Calculated properties

Task: estimate the DFT (r2SCAN) result for Pt4Al3GaGe4 (space group P-43m) (remark: doubtful).
Answer: density of states within about 0.4 eV of the Fermi level 0.352 states/eV per atom

Q: What does DFT (LDA) give for IrCu2Ga (space group #123)?
A: The density of states within about 0.2 eV of the Fermi level is 0.279 states/eV per atom and the mean Fermi velocity is 6.256 10⁵ m/s.